With DFT-r2SCAN, we obtain for CaCoCrWSe6 (P3m1) (remark: the magnetic order is undecided) a largest atom-resolved magnetic moment of 2.89 μB, a spontaneous magnetization of 0.16 T and a magnetic energy difference ΔE = E_other − EFM (lowest-energy other order) of 0.0 meV per magnetic atom.

Calculations on F5 Mn1 Na5 O1 (R3m, #160) with r2SCAN+U yield a largest atom-resolved magnetic moment of 3.98 μB, a spontaneous magnetization of 0.00 T and a magnetic energy difference ΔE = E_other − EFM (lowest-energy other order) of -128 meV per magnetic atom.

With r2SCAN+U, we obtain for ScTi3O6 (Cmmm) a largest atom-resolved magnetic moment of 0.65 μB and a spontaneous magnetization of 0.00 T.

Calculations on C1 Mg1 Mn2 (P63/mmc, #194) with DFT-r2SCAN yield a largest atom-resolved magnetic moment of 2.60 μB, a spontaneous magnetization of 0.00 T, a modulus of the electron spin polarization P(EF) of 0.00 % and a magnetic energy difference ΔE = E_other − EFM (lowest-energy other order) of -7 meV per magnetic atom.

With DFT-r2SCAN, we obtain for K4 Nb4 O24 Sr4 Tc3 Ti1 (P-43m, #215) (remark: the magnetic order is undecided) a largest atom-resolved magnetic moment of 1.55 μB, a spontaneous magnetization of 0.07 T and a magnetic energy difference ΔE = E_other − EFM (lowest-energy other order) of -101.4 meV per magnetic atom.

Calculations on Co3SnSi (Pmmm) with DFT-r2SCAN yield a largest atom-resolved magnetic moment of 1.32 μB, a spontaneous magnetization of 0.26 T, a modulus of the electron spin polarization P(EF) of 28 % and a magnetic energy difference ΔE = E_other − EFM (lowest-energy other order) of 6 meV per magnetic atom.

Calculations on Mn2NbSb (I4/mmm) with DFT-r2SCAN yield a largest atom-resolved magnetic moment of 3.64 μB, a spontaneous magnetization of 0.94 T, a modulus of the electron spin polarization P(EF) of 10 % and a magnetic energy difference ΔE = E_other − EFM (lowest-energy other order) of 46 meV per magnetic atom.

Calculations on HoTi2Al (I4/mmm) with DFT-r2SCAN (remark: 4f moments left out; the magnetic order is undecided) yield a largest atom-resolved magnetic moment of 0.49 μB, a spontaneous magnetization of 0.07 T and a modulus of the electron spin polarization P(EF) of 8 %.

Calculations on Ba1 Ca1 Cr1 F7 (P2/c, #13) with DFT-HSE06 yield a largest atom-resolved magnetic moment of 2.38 μB, a spontaneous magnetization of 0.24 T and a magnetic energy difference ΔE = E_other − EFM (lowest-energy other order) of 0.0 meV per magnetic atom.

With r2SCAN+U+rVV10, we obtain for Fe4 In5 Mn1 O15 (Cmcm, #63) (remark: the magnetic order is undecided) a largest atom-resolved magnetic moment of 3.85 μB, a spontaneous magnetization of 0.16 T and a magnetic energy difference ΔE = E_other − EFM (lowest-energy other order) of -188 meV per magnetic atom.

With r2SCAN+U, we obtain for C14 Ca5 Fe4 Mg1 O40 (P-1, #2) a largest atom-resolved magnetic moment of 3.95 μB, a spontaneous magnetization of 0.00 T and a magnetic energy difference ΔE = E_other − EFM (lowest-energy other order) of -13 meV per magnetic atom.

Calculations on Ga2 Ge1 Mn1 Ru2 (P4mm, #99) with DFT-r2SCAN yield a largest atom-resolved magnetic moment of 3.57 μB, a spontaneous magnetization of 0.00 T, a modulus of the electron spin polarization P(EF) of 0.00 % and a magnetic energy difference ΔE = E_other − EFM (lowest-energy other order) of -90 meV per magnetic atom.

Calculations on H8 Mn8 Sn1 Ti11 (C2/m, #12) with DFT-r2SCAN yield a largest atom-resolved magnetic moment of 3.08 μB, a spontaneous magnetization of 0.41 T and a modulus of the electron spin polarization P(EF) of 33 %.

Calculations on CuCoO(AsO4) (P-1) with r2SCAN+U+rVV10 yield a largest atom-resolved magnetic moment of 1.91 μB, a spontaneous magnetization of 0.00 T and a magnetic energy difference ΔE = E_other − EFM (lowest-energy other order) of -10 meV per magnetic atom.

Calculations on NiAs-type VTe with r2SCAN+rVV10 yield a largest atom-resolved magnetic moment of 2.52 μB, a spontaneous magnetization of 0.00 T and a magnetic energy difference ΔE = E_other − EFM (lowest-energy other order) of -159.3 meV per magnetic atom.

With DFT-r2SCAN, we obtain for Au1 Cu1 Mg1 O2 (Pmm2, #25) (remark: the magnetic order is undecided) a largest atom-resolved magnetic moment of 0.60 μB, a spontaneous magnetization of 0.01 T and a modulus of the electron spin polarization P(EF) of 5 %.